| Compound | Space group | Method | Mean distance d_avg of the 10 nearest atoms from the Cu site [Å] |
|---|---|---|---|
| monoclinic Pt10CuNi | P2/m, No. 10 | DFT (r2SCAN) | 2.677 |